First-principles data

At the binary-encounter-Bethe (BEB) theory on Hartree-Fock orbitals with an ωB97M-V threshold level, gaseous GeH3(NiPr2) (name: (diisopropylamino)germane) (remark: this method missed its lab check) shows a maximum of the total ionization cross section σ_ion(E) for electron collisions of 22.4 Å².
At the binary-encounter-Bethe (BEB) theory on G0W0 levels//ωB97X-D3(BJ) level, gaseous SnMe(NMe2)2 (name: bis(dimethylamido)(methyl)tin) (remark: this method missed its lab check) shows a maximum of the total ionization cross section σ_ion(E) for electron collisions of 25.7 Å².
According to binary-encounter-Bethe (BEB) theory on Hartree-Fock orbitals with an ωB97M-V threshold, gaseous Ga(NCO) (name: (isocyanato)gallium) (remark: this method missed its lab check) has a maximum of the total ionization cross section σ_ion(E) for electron collisions of 7.07 Å².
At the binary-encounter-Bethe (BEB) theory on Hartree-Fock orbitals with an ωB97M-V threshold level, gaseous AlBr (name: aluminium monobromide) (remark: this method missed its lab check) shows a maximum of the total ionization cross section σ_ion(E) for electron collisions of 7.84 Å².
According to binary-encounter-Bethe (BEB) theory on G0W0 levels//ωB97X-D3(BJ), gaseous CdI2 (name: cadmium diiodide) (remark: this method missed its lab check) has a maximum of the total ionization cross section σ_ion(E) for electron collisions of 15.2 Å².
According to binary-encounter-Bethe (BEB) theory on G0W0 levels//ωB97X-D3(BJ), gaseous Se(CF3)Cl (name: chloro(trifluoromethyl)selenium) (remark: this method missed its lab check) has a maximum of the total ionization cross section σ_ion(E) for electron collisions of 11.8 Å².
According to binary-encounter-Bethe (BEB) theory on G0W0 levels//ωB97X-D3(BJ), gaseous Ir(NMe2)3 (name: tris(dimethylamido)iridium) (remark: not checked against measurements) has a maximum of the total ionization cross section σ_ion(E) for electron collisions of 36.1 Å² and an electron ionization (EI) cross-section peak energy of 70 eV.
According to binary-encounter-Bethe (BEB) theory on Hartree-Fock orbitals with an ωB97M-V threshold, gaseous Te(SiMe3)Cl (name: chloro(trimethylsilyl)tellurium) (remark: this method missed its lab check) has a maximum of the total ionization cross section σ_ion(E) for electron collisions of 20.1 Å².